crystal  space group  system  functional  remark  result
Al-Lu compound Al2Lu  Fd-3m, cubic  added Lu atom, on an Al site, having kicked out the Al atom  r²SCAN + defect scattering theory  not checked against measurements; less reliable, as a host atom has left its site  residual resistivity increase per at.% of defects, dilute limit 51.7 μΩ cm per at.%
elemental silver  Fm-3m, cubic  defect pair of a single vacancy and a hydrogen interstitial defect  r²SCAN + defect scattering theory  -  residual resistivity increase per at.% of defects, dilute limit 3.98 μΩ cm per at.%
ruthenium monoaluminide  Pm-3m, cubic  F at a vacancy of Ru near Ru on Al's site  r²SCAN + defect scattering theory  not checked against measurements; it's magnetic in only some functionals  residual resistivity increase per at.% of defects, dilute limit 14.4 μΩ cm per at.%
Zr-Al compound Zr4Al3  P6/mmm, hexagonal  O at a vacancy of Al near Al on Zr's site, on one Zr 2d site  r²SCAN + defect scattering theory  not checked against measurements  Δρ_0,avg/c in the dilute limit 63.0 μΩ cm per at.%; specific residual resistivity along the a axis (dilute limit) 84.3 μΩ cm per at.%; c-axis residual resistivity per atomic percent in the dilute limit 20.5 μΩ cm per at.%
calcium monosilicide  Cmcm, orthorhombic  defect pair of the calcium vacancy and a nitrogen interstitial defect  LAK + defect scattering theory  not checked against measurements  Δρ_0,avg/c in the dilute limit 93.0 μΩ cm per at.%
cobalt disilicide  Fm-3m, cubic  added Ar atom, on a Co site, having kicked out the Co atom  PBEsol + defect scattering theory  not checked against measurements; less reliable, as a host atom has left its site; probably only metastable against splitting into two defects  residual resistivity increase per at.% of defects, dilute limit 25.3 μΩ cm per at.%
Al4Ca  I4/mmm  interstitial O next to a vacancy of Al, vacancy on the 4d Al site  LAK + defect scattering theory  not checked against measurements  Δρ_0,avg/c in the dilute limit 38.0 μΩ cm per at.%
Ni-Al compound Ni2Al3  P-3m1, trigonal  O at a vacancy of Ni near Ni on Al's site, replacing one 1a Al atom  PBEsol + defect scattering theory  not checked against measurements; it's magnetic in only some functionals  Δρ_0,avg/c in the dilute limit 39.9 μΩ cm per at.%
Al-Lu compound Al3Lu  Pm-3m, cubic  added Lu atom, on an Al site, having kicked out the Al atom  PBEsol + defect scattering theory  not checked against measurements; less reliable, as a host atom has left its site; another form may be the real one  residual resistivity increase per at.% of defects, dilute limit 28.5 μΩ cm per at.%
titanium disilicide  Cmcm, orthorhombic  defect pair of the titanium vacancy and a carbon interstitial defect, in a hole beside the vacant site  LAK + defect scattering theory  not checked against measurements  Δρ_0,avg/c in the dilute limit 90.2 μΩ cm per at.%
ZrSi  Cmcm  interstitial O next to a vacancy of Zr  RPBE + defect scattering theory  not checked against measurements  Δρ_0,avg/c in the dilute limit 71.2 μΩ cm per at.%
zirconium trialuminide  I4/mmm, tetragonal  defect pair of the aluminum vacancy and a carbon interstitial defect, Al vacancy at Wyckoff 4c, D0_23 structure  PBEsol + defect scattering theory  not checked against measurements  Δρ_0,avg/c in the dilute limit 19.3 μΩ cm per at.%